Cu (Fm-3m), substitutional-interstitial V-O pair (V on the Cu site), 108-site supercell, pair separation 1.76 Å, 3 common host neighbors, O coordinated by 3 Cu
functional: RPBE on rescaled r2SCAN geometries
remark: not checked against measurements
binding energy (positive if they attract): 0.882 eV

Mo (Im-3m), Cu-P pair (Cu on Mo's site and P on Mo's site), 108-site supercell, 2.64 Å apart, on lattice sites 2.73 Å apart, sharing 3 host neighbours
functional: PBEsol on rescaled r2SCAN geometries
remark: the same calculation in r2SCAN missed its lab check on indium's pairs in Cu and Ag; may not be converged with the k-mesh
binding energy (positive if they attract): -0.059 eV

Al (Fm-3m), pair formed by an off-center S_Al substitutional defect and an interstitial O atom, supercell of 108 sites, d(O–S) = 4.99 Å, no host neighbors in common, CN(O–Al) = 4, CN(S–Al) = 5
functional: RPBE on rescaled r2SCAN geometries
remark: not checked against measurements; may include binding to the vacancy beside S; may not be converged with the k-mesh
binding energy (positive if they attract): 0.056 eV

RuAl (Pm-3m), defect pair of interstitial oxygen and off-center fluorine substituting for ruthenium, CsCl type structure, 108-site supercell, 5.41 Å apart, sharing no host neighbours, F beside 2 Al, O beside 2 Al and 1 Ru
functional: PBEsol on rescaled r2SCAN geometries
remark: not checked against measurements; may include binding to the vacancy beside F
binding energy (positive if they attract): 0.005 eV

Ir (Fm-3m), Mn-Mn pair (Mn on Ir's site), 108-site supercell, 3.82 Å apart, on lattice sites 3.85 Å apart, sharing 4 host neighbours, parallel moments
functional: PBEsol on rescaled r2SCAN geometries
remark: the same calculation in r2SCAN missed its lab check on indium's pairs in Cu and Ag
binding energy (positive if they attract): -0.033 eV

free-standing monolayer 1H-MoS2 with one Re_Mo substitutional defect and one adsorbed Bi atom
functional: r2SCAN+rVV10
remark: this method missed its lab check; may not be converged
binding energy (at its deepest site, against the free atom, positive if bound): 0.44 eV
energy relative to an adatom on the pristine sheet (at its deepest site): -0.11 eV

Rh (Fm-3m), Ti_Rh–Ti_Rh defect pair, separated by 3.78 Å, their lattice sites by 3.81 Å, 4 host atoms adjacent to both, 108-site supercell
functional: PBEsol on rescaled r2SCAN geometries
remark: the same calculation in r2SCAN missed its lab check on indium's pairs in Cu and Ag; the interaction reaches far, so further shells and periodic images may matter
binding energy (positive if they attract): -0.070 eV

Ru (P63/mmc), Al-B pair (Al on Ru's site and interstitial B), 96-site supercell
functional: PBEsol on rescaled r2SCAN geometries
remark: not checked against measurements; the interaction reaches far, so further shells and periodic images may matter
binding energy (of the most stable configuration found, positive if they attract): 0.131 eV

one Ta atom on free-standing monolayer 1H-MoS2 with two S vacancies, one in each face and as close as they can be, at 2% biaxial tension
functional: r2SCAN+rVV10
remark: this method missed its lab check
binding energy (at its deepest site, against the free atom, positive if bound): 6.93 eV
energy relative to the free atom (at the transition state for passing through): -4.33 eV
energy relative to bulk Ta (at its deepest site): 1.38 eV
energy relative to bulk Ta (at the transition state for passing through): 3.98 eV
energy relative to an adatom on the pristine sheet (at its deepest site): -3.47 eV
energy relative to an adatom on the pristine sheet (at the transition state for passing through): -0.87 eV

one Se atom on free-standing graphene with a divacancy rebuilt as three pentagons and three heptagons
functional: rev-vdW-DF2 on r2SCAN+rVV10 geometries
remark: barely checked against measurements
binding energy (at its deepest site, against the free atom, positive if bound): 1.56 eV

NiSi (Pnma), pair formed by an off-center O_Ni substitutional defect and an interstitial H atom, MnP-structured host, 96-site supercell, separation 2.53 Å, disjoint first-neighbour shells, local environment of H: 1 Si, 2 Ni and of O: 3 Si
functional: PBEsol on rescaled r2SCAN geometries
remark: not checked against measurements; may include binding to the vacancy beside O
binding energy (positive if they attract): 0.398 eV

one C atom on free-standing graphene with a Stone-Wales defect
functional: rev-vdW-DF2 on r2SCAN+rVV10 geometries
remark: barely checked against measurements
binding energy (at its deepest site, against the free atom, positive if bound): 6.25 eV